Simulation summary

r2SCAN+rVV10 predicts that AgAuGa2Te4 in I-4 has an effective mass of electrons of 0.05 m0. r2SCAN meta-GGA gives Tl2PbO4 in Fd-3m an effective mass of electrons of 1.90 m0. r2SCAN+rVV10 predicts that BaAlCl5 in C2/c has an effective mass of electrons of 0.52 m0. r2SCAN+U predicts that CaLa2MoO6 in P2_1/c has an effective mass of electrons of 21.00 m0. r2SCAN+rVV10 gives Cs2HfBr4F2 in I4/mmm an effective mass of electrons of 1.60 m0. r2SCAN+rVV10 predicts that C5H3ClN2O2 in P2_1/c has an effective mass of electrons of 5.30 m0. r2SCAN+U predicts that Cd2Fe2O7 in Fd-3m has an effective mass of electrons of 4.30 m0. r2SCAN+U+rVV10 gives CsMnSbCl6 in P312 an effective mass of electrons of 1.90 m0. r2SCAN+U predicts that Na4GaCr3O8 in R-3m has an effective mass of electrons of 1.80 m0. r2SCAN meta-GGA gives Li6OsO6 in R-3 an effective mass of electrons of 4.70 m0. r2SCAN+rVV10 gives C16H13ClO2S in P-1 an effective mass of electrons of 8.50 m0. r2SCAN+U gives FePO4 in P-1 an effective mass of electrons of 42.00 m0. r2SCAN+rVV10 predicts that C12H8BrClN2O4 in P-1 has an effective mass of electrons of 5.00 m0. r2SCAN meta-GGA predicts that NaInW2O8 in P2/c has an effective mass of electrons of 5.90 m0. r2SCAN meta-GGA gives Ca3(BO3)2 in R-3c an effective mass of electrons of 0.54 m0. r2SCAN+rVV10 predicts that SrIn2Se4 in I422 has an effective mass of electrons of 0.31 m0. r2SCAN+rVV10 gives NaScSn2Cl8 in P2/m an effective mass of electrons of 1.20 m0. r2SCAN+rVV10 gives Li3YBr6 in C2 an effective mass of electrons of 1.50 m0. r2SCAN meta-GGA predicts that Nd(SO4)(OH) in P2_1/c has an effective mass of electrons of 2.40 m0. r2SCAN+rVV10 predicts that ordered In0.5Al0.5PSe4 in P222 has an effective mass of electrons of 3.10 m0. r2SCAN+rVV10 predicts that In2Ta3Cl9 in C2/m has an effective mass of electrons of 4.10 m0. r2SCAN meta-GGA gives Na2ZnSi2S6 in Cc an effective mass of electrons of 1.20 m0. r2SCAN+rVV10 predicts that Cs2O in P-3m1 has an effective mass of electrons of 0.40 m0. r2SCAN+rVV10 gives Ba4BiPO in I4mm an effective mass of electrons of 0.29 m0.